tetragonal Co1 Ni2 W1 (111) [I4/mmm, #139] by r²SCAN => surface energy 2.89 J/m2